Crystal; Symmetry; System; Theory; Remark; Result
Pb (metallic lead); Fm3̄m, no. 225; (111) extrinsic stacking fault; LDA on r2SCAN geometries; not checked against measurements; fault energy 56.3 mJ/m²
amorphous Ga2O3; -; "Ga atom (neighbours O at 1.90, 1.92, 1.95, 1.99 and 2.01 Å; nearest metal Ga at 2.83 Å; 4.2 Å from the defect) at interstitial H (charge 0; as H on metal; nearest metals Ga at 1.8 Å, Ga at 2.2 Å, Ga at 2.6 Å, Ga at 2.8 Å and Ga at 3.4 Å)"; HSE06 on r2SCAN geometries; "a learned potential made the glass; this form is never the stable one in HSE06"; "net s spin on the atom (in its PAW sphere) 0.000 electrons; net p spin on the atom (in its PAW sphere) 0.001 electrons; net d spin on the atom (in its PAW sphere) 0.001 electrons"